First-principles data

At the r²SCAN+U level, LiCo₄FeO₈ (space group F4̄3m, no. 216) shows a cell volume per atom of 9 Å3/atom.

At the r²SCAN+U level, LiNiAsO₄ (space group P4₁22, no. 91) shows a magnetization M of 0.0 μ_B/atom.

At the strained cells' stresses (r²SCAN+rVV10) level, NbTe3Br (space group C2/c) (temperature: 600, bands: hse06, carriers: electrons, doping: 19) shows a P-wave modulus (AMSET input) of 34 GPa.

According to Boltzmann equation in r²SCAN, with K's mass set to 132.9, KHg₂AlTe₄ (space group P3₁21, no. 152) (temperature: 300, mass of: K, mass: 132.9) has a r2SCAN Boltzmann-transport lattice thermal conductivity κ_lat at 300 K, averaged over x, y and z, with the mass of one element artificially changed of 0.23 W m⁻¹ K⁻¹, a maximum directional κ_L at 300 K from the r2SCAN phonon Boltzmann transport equation with one element's mass modified of 0.28 W m⁻¹ K⁻¹, a smallest principal component of the lattice thermal conductivity tensor at 300 K from the Boltzmann transport equation with r²SCAN and a modified mass for one element of 0.14 W m⁻¹ K⁻¹, a ratio of κ_ph along the most conductive direction to that along the least conductive at 300 K with one element assigned a different mass (Boltzmann transport, r²SCAN meta-GGA) of 2.04, a κ_lat (avg., isotopically pure, 300 K, r2SCAN-BTE, mass of one element modified) of 0.24 W m⁻¹ K⁻¹ and a r²SCAN BTE mode-averaged phonon linewidth normalized by frequency at 300 K with mass substitution on one element of 5.60 %.

At the Boltzmann equation in PET-MAD, on a structure that the potential relaxed and DFT didn't level, Lu₃AlB₂TeO₁₂ (space group R3, no. 146) (temperature: 300) shows a κ_C/(κ_P + κ_C) at 300 K (phonon BTE, ML potential) of 3.30 %, a 4ph share of the total scattering rate of heat-carrying phonons at 300 K (phonon BTE with an ML potential) of 4.6 %, a mean free path above which phonons carry half of the heat at 300 K (Boltzmann transport, machine-learned potential) of 46.3 nm, a lattice contribution to the a-axis thermal conductivity at 300 K (MLFF + BTE) of 7.56 W m⁻¹ K⁻¹, a lattice thermal conductivity along the b axis at 300 K from the Boltzmann transport equation with a machine-learning potential of 7.56 W m⁻¹ K⁻¹ and a κ_ph ∥ c (300 K, BTE, ML potential) of 5.80 W m⁻¹ K⁻¹.

According to DFT-r2SCAN, Fe₆GeTe₄Se₄ (space group C222, no. 21) has a density of 5.29 g cm⁻³, an energy relative to competing phases of 16 meV per atom and a cohesive energy per atom of 3.65 eV atom⁻¹.

According to r²SCAN+D4, Mo2CF2 (space group P-3m1) has a magnetization M of 0.0 μ_B/atom.

According to r²SCAN+rVV10, ordered K₀.₅Na₀.₅LiMgSiS₄ (0 1 2) (space group Pca2₁, no. 29) has a surface energy of 0.5 J/m2.